{"compound": "atomic F on F-precovered Ir(211) (14.6 F/nm²)", "system": "1.09 nm² surface supercell", "method": "rev-vdW-DF2", "remark": "the layer rearranges into a higher form than its reference, and a lower one may exist; the layer has a lower arrangement that the search missed", "minimum adsorbate–surface F–Ir distance [Å]": 1.92}
{"compound": "atomic F adsorbed on bare IrO2(110)", "system": "coverage 0.83 per nm²", "method": "vdW-DF2", "remark": "the thin slab distorts", "shortest F-Ir bond length between adsorbate and surface [Å]": 1.95}